Simulation summary

We ran r²SCAN on AuCoMn<sub>2</sub> [P4/mmm] and found that its Fermi-level DOS projected onto Mn 3d orbitals (per eV per Mn atom) is 0.19, its Fermi-level DOS projected onto Co 3d orbitals (per eV per Co atom) is 0.21 and its Fermi-level DOS projected onto Au 5d orbitals (per eV per Au atom) is 0.065.

We ran r²SCAN on Ca10V6O25 [P-6] and found that its vanadium 3d occupation number per atom is 3.0, its centroid of the occupied V 3d PDOS (E<sub>VBM</sub> = 0) is -4.24 eV, its oxygen 2p occupation number per atom is 5.0 and its centroid of the occupied O 2p PDOS (E<sub>VBM</sub> = 0) is -3.06 eV.

When AgF<sub>9</sub>Ni<sub>2</sub>Rb<sub>3</sub> [C2/m] is calculated with r²SCAN+U, the electron effective mass along b is 0.96 mₑ, the conduction-band effective mass normal to the (001) plane is 1.5 mₑ and the electron effective mass along a is 8.3 mₑ.

When ordered Ba<sub>0.5</sub>Sr<sub>0.5</sub>PdAs<sub>2</sub> [Amm2] is calculated with r²SCAN, the B<sub>0</sub> is 73 GPa.